We ran BEEF-vdW on rev-vdW-DF2 geometries on an ordered monolayer of the carboxylic acid C5H10O2 (R-COOH → RCOO* + H*, R = butyl, H* on a surface anion) on HfO₂(1̄11) (monoclinic, clean surface) (remark: not checked against measurements; a small difference, which magnifies errors) and found that its energy change per molecule added on taking the packing density from 2.29 to 4.58 per nm² (negative if energy is released) is -1.2 eV.